Calculated properties

Formula; Space group; Case; Method; Remark; ZPE-uncorrected E_bind(Cl_i–vacancy) with attraction taken as positive [eV]; Zero-point-corrected vacancy binding energy E_bind of interstitial Cl (ZPE from r2SCAN, positive when binding is favorable) [eV]
RhSi; #62; chlorine trapped by the silicon vacancy, chlorine with 6 Rh and 2 Si in its coordination shell; r²SCAN+rVV10 on rescaled r²SCAN geometries; not checked against measurements; 5.25; 5.26